First-principles data

1. Na<sub>2</sub>S<sub>2</sub>O<sub>8</sub> (P-1), negative charge carriers (e⁻): r2SCAN + spin-orbit coupling (remark: The electrons are so heavy that they may hop rather than move in bands, which the calculation assumes) highest power factor over relaxation time (300 K) 5.5 ×10¹⁰ W/(m K² s), highest power factor over relaxation time (600 K) 3.7 ×10¹⁰ W/(m K² s), highest power factor over relaxation time (900 K) 2.6 ×10¹⁰ W/(m K² s)
2. LiNbO3-type LiTaO<sub>3</sub>, mobile holes (h⁺): HSE06 + spin-orbit coupling highest power factor over relaxation time (300 K) 22 ×10¹⁰ W/(m K² s), highest power factor over relaxation time (600 K) 38 ×10¹⁰ W/(m K² s), highest power factor over relaxation time (900 K) 43 ×10¹⁰ W/(m K² s)